Simulation summary

formula & symmetry & system & method & defect formation enthalpy ΔH$_{f}$ [eV] \\
\hline
VW2NbS8 & Pmm2 & neutral S vacancy (site 4 of 4), 24-atom cell, from the pure elements & PBE+D3(BJ) & 2.11 \\